Computed values

Crystal & System & Functional & Remark & Result \\
\hline
reaction SiH2Cl2* → SiH2Cl* + Cl* on Si-terminated IrSi(011) (axes b < a < c) precovered with 4.4 PF3 per nm² & slab area 1.57 × 10⁻¹⁴ cm² per cell & r2SCAN+rVV10//rev-vdW-DF2 & the same calculation in rev-vdW-DF2 missed its lab check on clean surfaces' barriers & activation barrier from the adsorbed reactant 0.68 eV; reverse activation barrier from the separately adsorbed products 1.69 eV; energy of the transition state relative to the gas-phase reactant 0.31 eV \\
bond scission of adsorbed CH$_3$N(C)CH$_2$C(CH$_3$)O that gives CH$_3$N(C)CH$_2$C(CH$_2$)O* and H* on nickel (111) & - & optB88-vdW//rev-vdW-DF2 & the same calculation in rev-vdW-DF2 missed its lab check & activation barrier from the adsorbed reactant 0.60 eV \\
cleavage of HCHO* into CH$_2$* and O* on the (111) face of rhodium predosed with 2.5 Me-amd per square nanometre & 1.57 nm² cell, Me-amd: N,N'-dimethylacetamidinate & r2SCAN+rVV10//rev-vdW-DF2 & the same calculation in rev-vdW-DF2 missed its lab check on clean surfaces' barriers; the slab's lower magnetic state isn't used & activation barrier from the adsorbed reactant 1.20 eV; reverse activation barrier from the separately adsorbed products 1.51 eV \\
the reaction MoCl4* → MoCl3* + Cl* on Si-terminated Mo5Si3(110) & - & optB88-vdW//rev-vdW-DF2 & the same calculation in rev-vdW-DF2 missed its lab check; a bond is so stretched that an adsorbate may be little more than its pieces; the path may not begin at the reactant's pose; it probably has a faster way to split & activation barrier from the adsorbed reactant 0.01 eV \\
dissociation of adsorbed MoF$_3$ into adsorbed MoF$_2$ and F on Mo/Si-terminated tetragonal MoSi$_2$(110) & - & RPBE//rev-vdW-DF2 & - & activation barrier from the adsorbed reactant 0.74 eV \\
reaction Al(CH3)2Cl* → Al(CH3)Cl* + CH3* on Al-terminated θ-CuAl2(001) precovered with 2.2 Me-amd per nm² & 1.83 nm² cell, Me-amd: N,N'-dimethylacetamidinate & rev-vdW-DF2 & this method missed its lab check on clean surfaces' barriers; the layer rearranges into a lower form than its reference; the layer has a lower arrangement that the search missed; the barrier may be too high, as the path starts above the reactants' lowest state; counts from the reactant's rearranged layer; the top may be too high, as its layer is in a higher form than the reactant's & activation barrier from the adsorbed reactant 1.03 eV \\
the reaction CHCHCHCHCHCH* → CHCHCHCHCHC* + H* on Pt(111) & - & optB88-vdW//rev-vdW-DF2 & the same calculation in rev-vdW-DF2 missed its lab check & activation barrier from the adsorbed reactant 0.82 eV \\
cleavage of Al(C$_2$H$_5$)Br$_2$* into Al(C$_2$H$_5$)Br* + Br* on a D0₂₃ ZrAl$_3$(110) slab terminated by Al & - & optB88-vdW//rev-vdW-DF2 & the same calculation in rev-vdW-DF2 missed its lab check & activation barrier from the adsorbed reactant 0.04 eV; energy of the transition state relative to the gas-phase reactant -2.05 eV \\
surface reaction CH$_3$CH$_2$I(ads) → CH$_3$CHI(ads) + H(ads) on Cp-covered Mo(110) (2.3 Cp nm⁻²) & slab area 1.75 × 10⁻¹⁴ cm² per cell & RPBE//rev-vdW-DF2 & only an estimate, as no saddle converged; a reactant or product has no intact minimum; further bonds break past the saddle & activation barrier from the adsorbed reactant 0.90 eV \\
dissociation of adsorbed MoO$_2$Br$_2$ into adsorbed MoOBr$_2$ and O on the Cl-covered, Si-terminated Mo$_3$Si(110) surface (7.4 Cl nm⁻²) & slab area 1.35 × 10⁻¹⁴ cm² per cell & optB88-vdW//rev-vdW-DF2 & the same calculation in rev-vdW-DF2 missed its lab check on clean surfaces' barriers; the layer rearranges into a higher form than its reference, and a lower one may exist; the saddle has no imaginary mode on a rigid slab & activation barrier from the adsorbed reactant 0.86 eV \\
*Hf(NH$_3$)Cl$_4$ → *Hf(NH$_3$)Cl$_3$ + *Cl on the Hf/N-terminated HfN(100) facet & - & optB88-vdW//rev-vdW-DF2 & the same calculation in rev-vdW-DF2 missed its lab check & activation barrier from the adsorbed reactant 0.90 eV \\
reaction Ir(cod)(Cp)* → Ir(cod)* + (Cp)* on Ir(111) precovered with 5.6 NH per nm² & 1.61 nm² cell, cod: 1,5-cyclooctadiene & r2SCAN+rVV10//rev-vdW-DF2 & the same calculation in rev-vdW-DF2 missed its lab check on clean surfaces' barriers; the layer has a lower arrangement that the search missed; the search may have missed a lower arrangement of the layer; the saddle is mainly another motion than the bond's breaking & activation barrier from the adsorbed reactant 1.63 eV; energy of the transition state relative to the gas-phase reactant 0.36 eV \\
surface reaction SiH$_2$I$_2$* → SiHI$_2$* + H* on the (100) face of δ-Ni$_2$Si (lattice axes ordered b < a < c) with Ni termination and 22.9 preadsorbed Ni per nm² & slab area 1.05 × 10⁻¹⁴ cm² per cell & RPBE//rev-vdW-DF2 & it may split as it lands; the saddle is mainly another motion than the bond's breaking; further bonds break past the saddle & activation barrier from the adsorbed reactant 0.12 eV \\
reaction Ru(Me-amd)2(CO)2* → Ru(CH3NC(CH3)NCH2)(Me-amd)(CO)2* + H* on Ru/Si-terminated CsCl-type RuSi(110) & Me-amd: N,N'-dimethylacetamidinate & r2SCAN+rVV10//rev-vdW-DF2 & the same calculation in rev-vdW-DF2 missed its lab check; the barrier may be too low, as DFT didn't follow the whole path & activation barrier from the adsorbed reactant 1.07 eV; energy of the transition state relative to the gas-phase reactant -0.45 eV \\
reaction Hf(N(CH3)2)3(Cp)* → Hf(N(CH3)2)2(Cp)* + N(CH3)2* on Si-terminated HfSi(210) (axes b < c < a) & - & optB88-vdW//rev-vdW-DF2 & the same calculation in rev-vdW-DF2 missed its lab check; DFT didn't follow the whole path & activation barrier from the adsorbed reactant 0.37 eV; energy of the transition state relative to the gas-phase reactant -1.39 eV \\
reaction AlH3(N(CH3)3)* → AlH2(N(CH3)3)* + H* on Al-terminated RuAl(100) precovered with 2.5 (EtCp) per nm² & slab area 1.61 × 10⁻¹⁴ cm² per cell & rev-vdW-DF2 & this method missed its lab check on clean surfaces' barriers; the layer rearranges into a higher form than its reference, and a lower one may exist; the search may have missed a lower arrangement of the layer & activation barrier from the adsorbed reactant 1.30 eV \\
*CH$_3$O → *HCHO + *H on the Si/Ti-terminated Ti$_5$Si$_3$(0001) facet & - & r2SCAN+rVV10//rev-vdW-DF2 & the same calculation in rev-vdW-DF2 missed its lab check; run without spin, with rev-vdW-DF2's change with spin added; the program warned about an electronic state & activation barrier from the adsorbed reactant 0.92 eV \\
reaction Cu(hfac)(vtms)* → Cu(vtms)* + hfac* on Al/Cu-terminated η2-CuAl(001) (axes b < c < a) & hfac: hexafluoroacetylacetonate, vtms: vinyltrimethylsilane, SiC5H12 & optB88-vdW//rev-vdW-DF2 & the same calculation in rev-vdW-DF2 missed its lab check; it probably has a faster way to split & activation barrier from the adsorbed reactant 0.26 eV; energy of the transition state relative to the gas-phase reactant -3.81 eV \\
reaction SiH3CH3* → CH3* + SiH3* on Co/Si-terminated CoSi(100) precovered with 6.8 CH3 per nm² & slab area 1.17 × 10⁻¹⁴ cm² per cell & rev-vdW-DF2 & this method missed its lab check on clean surfaces' barriers; the layer rearranges into a higher form than its reference, and a lower one may exist & activation barrier from the adsorbed reactant 1.38 eV; reverse activation barrier from the separately adsorbed products 0.88 eV; energy of the transition state relative to the gas-phase reactant 0.94 eV \\
reaction SiCH3* → CH3* + Si* on Sc/Si-terminated ScSi(010) (axes c < a < b) & - & rev-vdW-DF2 & this method missed its lab check & activation barrier from the adsorbed reactant 0.58 eV \\
reaction Co(tmeda)Cl2* → Co(CH3N(CH2)CH2CH2N(CH3)CH3)Cl2* + H* on Si-terminated CoSi2(111) precovered with 8.1 Cl per nm² & 1.49 nm² cell, tmeda: tetramethylethylenediamine & r2SCAN+rVV10//rev-vdW-DF2 & the same calculation in rev-vdW-DF2 missed its lab check on clean surfaces' barriers; the surface itself rearranges; the barrier may be far too high, as the path may not begin at the reactant's lowest pose & activation barrier from the adsorbed reactant 2.84 eV \\
the reaction CH2CN* → CHCN* + H* on Ni/Si-terminated NiSi(010) (axes b < a < c) & - & rev-vdW-DF2 & this method missed its lab check & activation barrier from the adsorbed reactant 1.24 eV \\
the reaction Al(C2H5)3* → Al(C2H5)2* + C2H5* on Al-terminated Al3Ti(110) precovered with 2.9 N(CH3)2 per nm² & 1.4 nm² cell & r2SCAN+rVV10//rev-vdW-DF2 & the same calculation in rev-vdW-DF2 missed its lab check on clean surfaces' barriers; it may split as it lands & activation barrier from the adsorbed reactant 0.28 eV \\
elementary step Al(CH$_3$)$_2$Cl* → Al(CH$_3$)$_2$* + Cl* on NiAl(110) (Al/Ni termination) precovered with 3.0 ethylcyclopentadienyl (EtCp) per nm² & slab area 1.64 × 10⁻¹⁴ cm² per cell & r2SCAN+rVV10//rev-vdW-DF2 & the same calculation in rev-vdW-DF2 missed its lab check on clean surfaces' barriers; it may split as it lands; getting through the layer probably has a higher barrier & activation barrier from the adsorbed reactant 1.28 eV \\
the reaction TaCl5* → TaCl4* + Cl* on Al-terminated Al3Ta(110) precovered with 4.3 I per nm² & 1.4 nm² cell & r2SCAN+rVV10//rev-vdW-DF2 & the same calculation in rev-vdW-DF2 missed its lab check on clean surfaces' barriers & activation barrier from the adsorbed reactant 0.58 eV \\
reaction SiH3Cl* → SiH3* + Cl* on Si-terminated PtSi(011) (axes b < a < c) precovered with 6.3 Cl per nm² & slab area 1.58 × 10⁻¹⁴ cm² per cell & r2SCAN+rVV10//rev-vdW-DF2 & the same calculation in rev-vdW-DF2 missed its lab check on clean surfaces' barriers; the surface itself rearranges & activation barrier from the adsorbed reactant 1.97 eV; energy of the transition state relative to the gas-phase reactant 1.69 eV; energy of the transition state less that on the clean surface, both relative to the gas 1.62 eV \\
reaction RhCl(CO)2* → RhCl(CO)* + CO* on Si-terminated MnP-type RhSi(011) (axes b < a < c) precovered with 7.6 I per nm² & slab area 1.58 × 10⁻¹⁴ cm² per cell & r2SCAN+rVV10//rev-vdW-DF2 & the same calculation in rev-vdW-DF2 missed its lab check on clean surfaces' barriers; the layer rearranges into a higher form than its reference, and a lower one may exist & activation barrier from the adsorbed reactant 1.44 eV; energy of the transition state relative to the gas-phase reactant 0.02 eV \\
reaction Ru(CH2CHCHCH2)(PhEt)* → Ru(PhEt)* + CH2CHCHCH2* on Ru(0001) precovered with 7.5 H per nm² & 1.59 nm² cell, PhEt: ethylbenzene & r2SCAN+rVV10//rev-vdW-DF2 & the same calculation in rev-vdW-DF2 missed its lab check on clean surfaces' barriers; a bond is so stretched that an adsorbate may be little more than its pieces; the barrier may be far too high, as the path may not begin at the reactant's lowest pose; DFT didn't follow the whole path & activation barrier from the adsorbed reactant 1.08 eV \\
bond scission of adsorbed CH$_3$N(C)CHCHO that gives CH$_3$N(C)CHCO* and H* on cobalt (0001) & - & rev-vdW-DF2 & this method missed its lab check & activation barrier from the adsorbed reactant 0.58 eV \\
the reaction Ti(CH3)Cl2* → Ti(CH3)Cl* + Cl* on Si-terminated C49-TiSi2(021) (axes a < c < b) & - & optB88-vdW//rev-vdW-DF2 & the same calculation in rev-vdW-DF2 missed its lab check; the surface itself rearranges; the saddle has no imaginary mode on a rigid slab; the barrier may be far too high, as the path may not begin at the reactant's lowest pose; the saddle is mainly another motion than the bond's breaking & activation barrier from the adsorbed reactant 0.62 eV \\
surface reaction Mo((CH$_3$)$_3$CN)2(NH$_2$)* → Mo((CH$_3$)$_3$CN)2* + NH$_2$* on β-Mo$_2$N(001) with mixed Mo/N termination & - & rev-vdW-DF2 & this method missed its lab check; the program warned about an electronic state & activation barrier from the adsorbed reactant 0.58 eV \\
Rh(CH$_2$CHCH$_2$)(CO)* → Rh(CO)* + CH$_2$CHCH$_2$* on AlCl-precovered (4.9 nm⁻²) Al/Rh-terminated RhAl(110) & slab area 1.01 × 10⁻¹⁴ cm² per cell & RPBE//rev-vdW-DF2 & an adsorbed state may be short-lived & activation barrier from the adsorbed reactant 0.39 eV \\